* wurtzite BeO (P63mc), La on Be's site: r²SCAN (remark: the spin is unsure; this charge state isn't settled) La site-projected magnetic moment inside the PAW augmentation sphere, defect charge 0 0.49 μ_B